First-principles data

crystal, space group, functional, net magnetization [μB/atom]
SrSc2O4, Cmcm, PBE0, 0.0
Zr3SiO8, I-42m, r2SCAN+rVV10, 0.0